Calculated properties

Task: estimate the LAK on r2SCAN geometries result for an O atom (bonded to 2 Ga and 1 Zn; 2.47 Å from the defect) at interstitial H (charge +1; as a hydroxyl; nearest metals Ga at 2.3 Å, Zn at 2.6 Å, In at 2.6 Å, Zn at 3.1 Å and Zn at 3.4 Å) in amorphous InGaZnO4 of low density (5.24 g/cm³) (remark: such values missed their lab check; a learned potential made the glass).
Answer: quadrupole coupling C_Q of ¹⁷O 3.82 MHz

Task: estimate the RPBE//r2SCAN+rVV10 result for the reaction SiH2Cl2(g) → SiH2Cl* + Cl* (dissociative adsorption) at the two atoms of one dimer (bare Si and bare Si) on H-terminated Si(001)-(2×1) apart from the reaction site, with one Sn atom in the nearest equivalent top-layer site not bonded to the reaction site (2.36 nm² supercell) (remark: r2SCAN+rVV10 missed its lab check on barriers).
Answer: activation barrier (from the adsorbed state) 0.09 eV, transition-state energy (relative to the separated reactants) 0.21 eV, reverse barrier 1.86 eV and overall barrier (largest rise from any state to a later one) 0.21 eV

Task: estimate the ωB97M-V/SMD//B3LYP-D4 with 12 explicit outer waters and a learned potential's vibrations result for the aqueous conversion of [Mn(NO3)(H2O)5]⁺ (octahedral, sextet, ligand bound by 1 O) to [Mn(NO3)(H2O)4]⁺ (octahedral, sextet, ligand bound by 2 O) (balanced by liquid water; ligand, in any protonation state: nitrate) (remark: not checked against measurements; unsure by about 10 kJ/mol).
Answer: standard Gibbs energy change at 25 °C 3.0 kJ/mol

Task: estimate the RPBE//r2SCAN+rVV10 result for the etch step (*O)3SiF + CF2(g) → (*O)2SiF-CF2-*O (CF2 inserting into the Si-O back bond) on a-SiO₂ (4.1 OH/nm²) (at a site with one Si that starts bonded to F at 1.56, O at 1.61, O at 1.62 and O at 1.63 Å, whose 1.61 Å bond breaks, 1.45 nm² cell) (remark: not checked against measurements; one patch of a glass that a learned potential made; one site of one small amorphous model; the surface is metastable, as it has a lower form).
Answer: adsorption energy before reaction (negative if bound) 0.01 eV, reaction energy (from the separated reactants to the product) -0.17 eV and reaction energy (from the separated reactants to the product, at the best site found) -1.25 eV

Q: What does HSE06 (partly with r2SCAN force constants) + T-matrix and Boltzmann transport give for Sc_C in beta-silicon carbide (charge state +1, off-site Sc (interstitial–vacancy-like), free-carrier scattering neglected, defect concentration 1×10²⁰ cm⁻³) (remark: the same calculation in r2SCAN missed its lab check on dopants that give free carriers; from a small supercell, whose images affect the defect strongly)?
A: The mean phonon-defect scattering rate from the mass change alone (2 THz) is 0.097 ns⁻¹, the mean phonon-defect scattering rate from the mass change alone (3 THz) is 0.57 ns⁻¹, the mean phonon-defect scattering rate from the mass change alone (4 THz) is 2.3 ns⁻¹, the mean phonon-defect scattering rate from the mass change alone (6 THz) is 24 ns⁻¹, the mean phonon-defect scattering rate from the mass change alone (8 THz) is 87 ns⁻¹ and the mean phonon-defect scattering rate from the mass change alone (12 THz) is 34 ns⁻¹.

Task: estimate the scalar-relativistic ωB97M-V result for a pair of neutral Sb and La atoms in vacuum (lowest-energy electronic solution found, vs. two non-interacting atoms) (remark: not checked against measurements).
Answer: interaction energy (2.4 Å apart) -1.721 eV and interaction energy (2.6 Å apart) -2.509 eV

Q: What does a mean-field microkinetic model on optB88-vdW//rev-vdW-DF2 (worse than guessing on published processes) give for the Ru(CO)₅–purge–SiH₄–purge–H₂–purge sequence for thermal atomic layer deposition of RuSi on RuSi(110) (CsCl prototype, Ru/Si surface termination) (doses: 10 Pa for 2 s then 100 Pa for 10 s then 100 Pa for 10 s, with 5 s purges) (remark: this model missed its lab check; growth from the precursor alone may be false; the model has no sink for the precursor's carbon, so any that stays limits growth; unlimited, CVD-like growth from an endless supply of gas, off the film's composition, with solid C favoured)?
A: The net Ru growth per cycle (200 °C) is 390 atoms/nm², the net Si growth per cycle (200 °C) is 590 atoms/nm², the net Ru growth per cycle (400 °C) is 130000 atoms/nm² and the net Si growth per cycle (400 °C) is 200000 atoms/nm².

Q: What does optB88-vdW//rev-vdW-DF2 give for cleavage of chlorine from surface-bound Al(CH₃)Cl₂, with Al(CH₃)Cl and Cl both staying adsorbed, on Al₃Ti(110) terminated by aluminum (remark: the same calculation in rev-vdW-DF2 missed its lab check)?
A: The activation barrier from the adsorbed reactant is 0.23 eV and the energy of the transition state relative to the gas-phase reactant is -1.52 eV.

Q: What does binary-encounter-Bethe (BEB) theory on Hartree-Fock orbitals with an ωB97M-V threshold give for gaseous PdOBr (name: bromooxopalladium) (remark: not checked against measurements; its ionization threshold is unsure; Hartree-Fock's electronic state may differ from DFT's)?
A: The total electron-impact ionization cross section at 70 eV is 10.1 Å², the total electron-impact ionization cross section at 100 eV is 9.86 Å², the total electron-impact ionization cross section at 200 eV is 7.99 Å², the total electron-impact ionization cross section at 500 eV is 4.83 Å² and the total electron-impact ionization cross section at 1000 eV is 2.97 Å².

Task: estimate the r²SCAN result for a Vac_Be-Vac_O pair in wurtzite beryllia in P6₃mc, no. 186 (energetically preferred configuration in each charge state) (remark: not checked against measurements).
Answer: relaxation volume (charge 0) 4.9 Å³, slope of the formation energy with tensile biaxial strain in the (001) plane (charge 0) -118 meV/%, slope of the formation energy with tensile strain under uniaxial stress along [100] (charge 0, minimum over orientations) -67 meV/% and slope of the formation energy with tensile strain under uniaxial stress along [100] (charge 0, maximum over orientations) -33 meV/%

Task: estimate the r2SCAN+rVV10 result for one CH4 molecule in amorphous SiBCN with 8% H (modelled as Si28B24N54C8H10) (at one cell's bottleneck, in a ring of 5 Si, 3 B, 2 C and 6 N atoms, centred 1.58 Å from the nearest atom of the undisturbed glass, closest contact H to B 1.81 Å, at the transition state) (remark: the glass is a bond-switching model; for the intact gas, which may also react with the glass).
Answer: harmonic wavenumber of the guest with the glass held still (13th highest mode) 360 cm-1 and harmonic wavenumber of the guest with the glass held still (14th highest mode) 200 cm-1

Q: What does ωB97M-V//ωB97X-D3(BJ) give for gaseous WClBr3 (name: tribromochlorotungsten) (remark: not checked against measurements)?
A: The vertical ionization energy is 8.25 eV, the adiabatic ionization energy is 8.05 eV, the vertical electron affinity is 1.85 eV, the adiabatic electron affinity is 2.43 eV and the anion vertical detachment energy is 2.97 eV.

Task: estimate the ωB97M-V//ωB97X-D3(BJ) result for gaseous MoCl4(OiPr) (name: tetrachloro(isopropoxo)molybdenum).
Answer: Mo 4d share of the orbital emptied by vertical ionization 60 %, Cl 3p share of the orbital emptied by vertical ionization 37 % and root-mean-square radius of the orbital emptied by vertical ionization 1.7 Å

Q: What does r²SCAN give for N on O's site in amorphous In-Ga-Zn oxide (In:Ga:Zn = 1:4:1) (at an O site originally bonded to Ga at 1.91 Å, Zn at 1.92 Å, In at 2.44 Å) (remark: a learned potential made the glass; not checked against measurements, and a related check on crystals missed; one site in one model)?
A: The reaction energy of filling the O vacancy (negative if favourable) (from ½N2, charge 0 when empty and -1 when filled, Fermi level at the conduction band minimum) is -0.29 eV and the reaction energy of filling the O vacancy (negative if favourable) (from ½N2, charge +2 when empty and -1 when filled, Fermi level at the conduction band minimum) is 0.35 eV.

Task: estimate the r2SCAN on r2SCAN+rVV10 cells result for hydrogenated amorphous silicon carbonitride (SiCN:H) with 39% H (remark: the glass is a bond-switching model).
Answer: static dielectric constant 4.92 and electronic dielectric constant 3.31

Q: What does B3LYP-D4/C-PCM with no outer waters give for the uncharged aqueous species [TiF₃(OH)(H₂O)₂] (distorted octahedron, spin multiplicity 1)?
A: The highest harmonic wavenumber is 3829 cm-1.

Q: What does r²SCAN give for Rh (rhodium metal) in Fm3̄m, no. 225 ((100) equi-biaxial tensile straining with free Poisson relaxation perpendicular to the plane) (remark: run without spin, though a magnetic state lies lower at the highest stress)?
A: The distance between the Rh-Rh neighbours that the load stretches most (at 0% biaxial strain) is 2.687 Å, the distance between the Rh-Rh neighbours that the load stretches most (at 0.8% biaxial strain) is 2.709 Å, the distance between the Rh-Rh neighbours that the load stretches most (at 2% biaxial strain) is 2.741 Å, the distance between the Rh-Rh neighbours that the load stretches most (at 4% biaxial strain) is 2.795 Å and the distance between the Rh-Rh neighbours that the load stretches most (at 6% biaxial strain) is 2.848 Å.

Task: estimate the PBE0-D3(BJ)//ωB97X-D3(BJ) result for the gas-phase dissociation SeH(SiMe3) → SeH + SiMe3 (remark: not checked against measurements).
Answer: bond dissociation energy at 0 K 3.47 eV

Task: estimate the r²SCAN result for an O atom (bonded to 2 In and 1 Ga; 2.83 Å from the defect) at interstitial H (charge -1; as H on metal; nearest metals In at 1.8 Å, In at 2.0 Å, Ga at 2.1 Å, In at 2.6 Å and In at 3.5 Å) in amorphous mixed oxide of indium, gallium and zinc in the atomic proportions 4:2:3 (remark: such values missed their lab check; a learned potential made the glass; usually not the lowest form at this charge).
Answer: quadrupole coupling C_Q of ¹⁷O 4.24 MHz and field-gradient asymmetry η 0.32

Task: estimate the binary-encounter-Bethe (BEB) theory on Hartree-Fock orbitals with an ωB97M-V threshold result for gaseous SbOBr3 (name: tribromooxoantimony) (remark: not checked against measurements).
Answer: total electron-impact ionization cross section at 100 eV 15.5 Å², total electron-impact ionization cross section at 200 eV 11.9 Å², total electron-impact ionization cross section at 500 eV 6.81 Å² and total electron-impact ionization cross section at 1000 eV 4.07 Å²

Task: estimate the HSE result for a C_Si-N_Si pair in Si (silicon) (energetically preferred configuration in each charge state).
Answer: lowest principal value of the elastic dipole (positive if it expands the crystal) (charge 0) -30.9 eV, middle principal value of the elastic dipole (positive if it expands the crystal) (charge 0) -30.9 eV and highest principal value of the elastic dipole (positive if it expands the crystal) (charge 0) -3.3 eV

Q: What does HSE give for P_Se point defect in unsupported puckered 2D SnSe (remark: a shallow level, mostly set by the cell's size; depends on the cell's size; such values missed their lab check)?
A: The transition level above valence band (0/-1) is 0.33 eV, the transition level below conduction band (0/-1) is 1.27 eV and the transition level relative to the vacuum level (0/-1) is -4.45 eV.

Task: estimate the r2SCAN+rVV10 result for octafluorocyclobutane adsorbed on β-Si3N4(0001) with 6.0 NH2 and 6.0 NH per nm² (molecular adsorbate, areal density 0.67 nm⁻²) (remark: not checked against measurements).
Answer: adsorption energy (negative if bound) -0.39 eV

Q: What does r²SCAN give for Pt in Fm-3m (in tension along [110], other stresses relaxed) (remark: a lower, probably false magnetic state was set aside)?
A: The volume change (at 1% tensile strain) is 0.1 %, the volume change (at 1.75% tensile strain) is 0.2 %, the volume change (at 2.1% tensile strain) is 0.3 %, the volume change (at 2.5% tensile strain) is 0.3 %, the volume change (at 3% tensile strain) is 0.3 % and the volume change (at 3.8% tensile strain) is 0.4 %.

Q: What does ωB97M-V//ωB97X-D3(BJ) give for the gas-phase dissociative ionization e⁻ + Pt(MeCp)Me2 → PtMe2⁺ + MeCp + 2 e⁻ (remark: not checked against measurements)?
A: The thermochemical threshold energy at 0 K is 10.64 eV.

Q: What does ωB97M-V//ωB97X-D3(BJ) give for the gas-phase dissociation AlMe3(NH3)⁺ → AlMe3⁺ + NH3 (remark: not checked against measurements)?
A: The dissociation energy at 0 K is 1.86 eV.

Task: estimate the scalar-relativistic r2SCAN result for an isolated pair of neutral Cu and Ru atoms (lowest electronic state found, positive if the Ru end is positive).
Answer: dipole moment (0.7 Å apart) 3.94 D, dipole moment (0.8 Å apart) 4.15 D, dipole moment (0.9 Å apart) 4.09 D, dipole moment (1 Å apart) 3.83 D, dipole moment (1.1 Å apart) 3.48 D and dipole moment (1.2 Å apart) 3.09 D

Q: What does optB88-vdW//rev-vdW-DF2 give for I loss from adsorbed SiI₃N(C(CH₃)(NCH(CH₃)₂))(CH(CH₃)₂) to give SiI₂N(C(CH₃)(NCH(CH₃)₂))(CH(CH₃)₂)* and I* on the Si termination of NiSi₂(111) (remark: the same calculation in rev-vdW-DF2 missed its lab check; a lower, chelated state may have been missed; the barrier may be too low, as DFT didn't follow the whole path)?
A: The activation barrier from the adsorbed reactant is 0.25 eV.

Task: estimate the GGA-PBEsol result for P42/nmc Hf₀.₅Zr₀.₅O₂ containing 12.5 cation% P and compensating cation vacancies on 3.12% of the cation sites (zero stress, one Zr₁₄Hf₁₃P₄O₆₄ special quasirandom structure (SQS)) (remark: not checked against measurements; the tetragonal cell is distorted, and is tetragonal only on average).
Answer: shortest edge of the pseudocubic cell 5.024 Å, middle edge of the pseudocubic cell 5.030 Å and longest edge of the pseudocubic cell 5.266 Å

Task: estimate the HSE result for O vacancy decorated with 2 F atoms near the amorphous HfO₂/amorphous SiO₂ interface (at a depth of 0.3 Å in amorphous HfO₂ from interface 1) (remark: one site in one model; a lower structure may be missing; not checked against measurements).
Answer: binding energy (positive if bound) relative to 2 free F atoms (Fermi level at the VBM of amorphous HfO2) 4.31 eV and binding energy (positive if bound) relative to 2 free F atoms (Fermi level at mid-gap of amorphous HfO2) 9.86 eV

Task: estimate the r²SCAN result for an O atom (bonded to 2 In and 2 Zn; 3.99 Å from the defect) at interstitial H (charge -1; as H on metal; nearest metals In at 2.0 Å, In at 2.0 Å, Zn at 2.8 Å, In at 2.9 Å and In at 3.8 Å) in amorphous In-Zn oxide (In:Zn = 1:1) (remark: not checked against measurements; a learned potential made the glass; usually not the lowest form at this charge; without the cell's charged background, about 0.2 eV higher per unit of positive charge; with the core hole its sign may differ).
Answer: initial-state O 1s binding-energy shift (relative to its element's mean in the defect-free film) 0.12 eV and initial-state O 1s binding-energy shift (relative to the same atom without the defect) -0.12 eV

Q: What does ωB97M-V//PBE0-D3(BJ) give for gaseous MoHI2?
A: The energy of the broken-symmetry doublet relative to the quartet is 63.6 kJ/mol.